{"compound": "Ca1 O2 Pb1 S1", "space_group": "P4mm, tetragonal", "method": "PBEsol", "E_f [eV/atom]": -1.55}
{"compound": "Cu1 Pd1 Zn2", "space_group": "P4/mmm, tetragonal", "method": "HSE06", "remark": "doubtful: it includes the strain energy of another functional's geometry", "E_f [eV/atom]": -0.39}